DFT results

ωB97M-V/SMD//B3LYP-D4 gives the third transition state in the aqueous cleavage of the B-O bond of BF2-OSi(OH)3 (a cluster model of borosilicate glass) by water (helped by H3PO4) (3 further explicit waters, etchant at 1 mol/L, associative path; at this point: B-O breaks) a WBI(B–O_leaving) of 0.19, an IAO atomic charge at the B centre of 1.10 e and a leaving-oxygen IAO charge of -0.86 e. ωB97M-V/SMD//B3LYP-D4 predicts that the first transition state in the aqueous cleavage of the B-O bond of B(OH)F-OSi(OH)3 (a cluster model of borosilicate glass) by HF2⁻ (3 further explicit waters, etchant at 1 mol/L, associative path; at this point: B-F forms) has a WBI(B–O_leaving) of 0.91, an IAO atomic charge at the B centre of 1.00 e, a leaving-oxygen IAO charge of -0.90 e and a bond order (Wiberg) of the nascent B–F bond of 0.22. ωB97M-V/SMD//B3LYP-D4 predicts that the second transition state in the aqueous cleavage of the B-O bond of B(OH)2-OSi(OH)3 (a cluster model of borosilicate glass) by water (3 further explicit waters, in pure water, associative path; at this point: H transfer) has a WBI(B–O_leaving) of 0.77, an IAO atomic charge at the B centre of 0.91 e and a leaving-oxygen IAO charge of -0.91 e. ωB97M-V/SMD//B3LYP-D4 gives the second transition state in the aqueous cleavage of the B-O bond of B(OH)2-OPO(OH)2 (a cluster model of borophosphosilicate glass) by acid hydrolysis with H3O⁺ (3 further explicit waters, etchant at 1 mol/L, associative path; at this point: H transfer) a WBI(B–O_leaving) of 0.67, an IAO atomic charge at the B centre of 0.92 e and a leaving-oxygen IAO charge of -0.86 e. ωB97M-V/SMD//B3LYP-D4 predicts that aqueous [BF2(OH)-OH]⁻ (reactant, before attack at the bond written as a dash) has a WBI(B–O_leaving) of 0.82, an IAO atomic charge at the B centre of 1.02 e, a leaving-oxygen IAO charge of -0.84 e, an energy of the highest occupied molecular orbital of -10.565 eV and an energy of the lowest unoccupied molecular orbital (which may be diffuse) of 0.765 eV. ωB97M-V/SMD//B3LYP-D4 predicts that the first transition state in the aqueous cleavage of the B-O bond of [B(OH)2F-OSiH3]⁻ (a cluster model of borosilicate glass) by water (helped by H3PO4) (3 further explicit waters, etchant at 1 mol/L, dissociative path; at this point: B-O breaks) has a WBI(B–O_leaving) of 0.28, an IAO atomic charge at the B centre of 0.98 e and a leaving-oxygen IAO charge of -0.83 e. ωB97M-V/SMD//B3LYP-D4 gives the first intermediate in the aqueous cleavage of the B-O bond of B(OH)F-OSi(OH)3 (a cluster model of borosilicate glass) by HF (3 further explicit waters, etchant at 1 mol/L, associative path; at this point: adduct) a WBI(B–O_leaving) of 0.80, an IAO atomic charge at the B centre of 1.01 e and a leaving-oxygen IAO charge of -0.91 e. ωB97M-V/SMD//B3LYP-D4 gives the second transition state in the aqueous cleavage of the B-O bond of B(OH)2-OSi(OH)3 (a cluster model of borosilicate glass) by H3PO4 (3 further explicit waters, etchant at 1 mol/L, associative path; at this point: B-O breaks and H transfer) a WBI(B–O_leaving) of 0.58, an IAO atomic charge at the B centre of 0.88 e and a leaving-oxygen IAO charge of -0.84 e. ωB97M-V/SMD//B3LYP-D4 gives the third transition state in the aqueous cleavage of the B-O bond of B(OH)2-OSi(OH)3 (a cluster model of borosilicate glass) by H2F3⁻ (3 further explicit waters, etchant at 1 mol/L, associative path; at this point: B-O breaks) a WBI(B–O_leaving) of 0.29, an IAO atomic charge at the B centre of 0.99 e and a leaving-oxygen IAO charge of -0.83 e. ωB97M-V/SMD//B3LYP-D4 predicts that the first transition state in the aqueous cleavage of the B-O bond of [B(OH)3-OSiH3]⁻ (a cluster model of borosilicate glass) by water (3 further explicit waters, in pure water, dissociative path; at this point: B-O breaks) has a WBI(B–O_leaving) of 0.27, an IAO atomic charge at the B centre of 0.89 e and a leaving-oxygen IAO charge of -0.98 e. ωB97M-V/SMD//B3LYP-D4 gives the first intermediate in the aqueous cleavage of the B-O bond of BF2-OSi(OH)3 (a cluster model of borosilicate glass) by water (helped by H3PO4) (3 further explicit waters, etchant at 1 mol/L, associative path; at this point: adduct) a WBI(B–O_leaving) of 0.84, an IAO atomic charge at the B centre of 1.04 e and a leaving-oxygen IAO charge of -0.91 e. ωB97M-V/SMD//B3LYP-D4 gives the intermediate in the aqueous cleavage of the B-O bond of B(OH)2-OPO(OH)2 (a cluster model of borophosphosilicate glass) by F⁻ (3 further explicit waters, etchant at 1 mol/L, associative path; at this point: adduct) a WBI(B–O_leaving) of 0.68, an IAO atomic charge at the B centre of 0.95 e, a leaving-oxygen IAO charge of -0.88 e and a WBI of the newly formed B–F bond of 0.70. ωB97M-V/SMD//B3LYP-D4 gives the first intermediate in the aqueous cleavage of the B-O bond of B(OH)2-OSi(OH)3 (a cluster model of borosilicate glass) by HCl (3 further explicit waters, etchant at 1 mol/L, its parts already together, associative path; at this point: adduct) a WBI(B–O_leaving) of 0.82, an IAO atomic charge at the B centre of 0.76 e, a leaving-oxygen IAO charge of -0.89 e and a WBI of the newly formed B–Cl bond of 0.75. ωB97M-V/SMD//B3LYP-D4 predicts that the second transition state in the aqueous cleavage of the B-O bond of BF2-OSi(OH)3 (a cluster model of borosilicate glass) by water (helped by H3PO4) (3 further explicit waters, etchant at 1 mol/L, associative path; at this point: 2 H transfers) has a WBI(B–O_leaving) of 0.62, an IAO atomic charge at the B centre of 1.03 e and a leaving-oxygen IAO charge of -0.82 e. ωB97M-V/SMD//B3LYP-D4 gives the second transition state in the aqueous cleavage of the B-O bond of B(OH)2-OSi(OH)3 (a cluster model of borosilicate glass) by water (helped by HF) (3 further explicit waters, etchant at 1 mol/L, associative path; at this point: B-O breaks and 3 H transfers) a WBI(B–O_leaving) of 0.53, an IAO atomic charge at the B centre of 0.90 e and a leaving-oxygen IAO charge of -0.82 e. ωB97M-V/SMD//B3LYP-D4 predicts that the intermediate in the aqueous cleavage of the B-O bond of B(OH)2-OSi(OH)3 (a cluster model of borosilicate glass) by OH⁻ (3 further explicit waters, etchant at 1 mol/L, associative path; at this point: adduct) has a WBI(B–O_leaving) of 0.77, an IAO atomic charge at the B centre of 0.88 e and a leaving-oxygen IAO charge of -0.93 e. ωB97M-V/SMD//B3LYP-D4 gives the first transition state in the aqueous cleavage of the B-O bond of B(OH)2-OB(OH)2 (a cluster model of B2O3) by HF with H3O⁺ (3 further explicit waters, etchant at 1 mol/L, its parts already together, associative path; at this point: B-F forms and 3 H transfers) a WBI(B–O_leaving) of 0.86, an IAO atomic charge at the B centre of 0.95 e, a leaving-oxygen IAO charge of -0.73 e and a bond order (Wiberg) of the nascent B–F bond of 0.28. ωB97M-V/SMD//B3LYP-D4 gives the second transition state in the aqueous cleavage of the B-O bond of B(OH)2-OSi(OH)3 (a cluster model of borosilicate glass) by NH2O⁻ (3 further explicit waters, etchant at 1 mol/L, associative path; at this point: B-O breaks) a WBI(B–O_leaving) of 0.22, an IAO atomic charge at the B centre of 0.90 e and a leaving-oxygen IAO charge of -1.01 e.